Simulation summary

DFT-PBE gives titanium orthosilicate (Cmmm, orthorhombic) a formation enthalpy of -2.74 eV per atom.
DFT-PBEsol predicts that Co3RuSi8 (Cmmm, orthorhombic) has a formation enthalpy of -0.51 eV per atom.
r²SCAN+rVV10 gives Ga4P3 (R-3m, rhombohedral) (remark: doubtful: it includes the strain energy of another functional's geometry) a formation enthalpy of -0.08 eV per atom.
rSCAN predicts that Sn5CuO6 (Pm) (remark: doubtful: it includes the strain energy of another functional's geometry) has a formation enthalpy of -1.29 eV per atom.
DFT-PBEsol predicts that AlAsPTl (R3m, rhombohedral) (remark: doubtful: it includes the strain energy of another functional's geometry) has a formation enthalpy of -0.11 eV per atom.
SevenNet-0 (machine-learned potential) predicts that AuGd (Pm-3m) has a formation enthalpy of -0.85 eV per atom.
revPBE predicts that Zr3NbTi4Si8 (Pmm2) (remark: doubtful: it includes the strain energy of another functional's geometry) has a formation enthalpy of -0.48 eV per atom.
PBE+D3(BJ) predicts that Ag2P2S3Te3 (Cm, monoclinic) (remark: doubtful: it includes the strain energy of another functional's geometry) has a formation enthalpy of -0.10 eV per atom.
MACE-MPA-0 (machine-learned potential) gives C2SiW (P3m1, trigonal) a formation enthalpy of 0.10 eV per atom.
DFT-PBEsol gives K2NiF4 (I4/mmm) a formation enthalpy of -2.34 eV per atom.
PET-OMAD-S (machine-learned potential) gives ordered GeS0.375Se0.625 (P2/m, monoclinic) a formation enthalpy of -0.25 eV per atom.
DFT-PBEsol gives GaNbO7Sr3 (I4mm, tetragonal) a formation enthalpy of -2.78 eV per atom.
WC gives Pb4SSeTe2 (P4/mmm, tetragonal) a formation enthalpy of -0.46 eV per atom.
DFT-PBEsol gives In2AlBN4 (Cm) a formation enthalpy of -0.31 eV per atom.
DFT-PBEsol gives AlGaLu2O6 (C2/m, monoclinic) a formation enthalpy of -3.08 eV per atom.
SCAN gives TiSnSe4 (P2/m) (remark: doubtful: it includes the strain energy of another functional's geometry) a formation enthalpy of -0.73 eV per atom.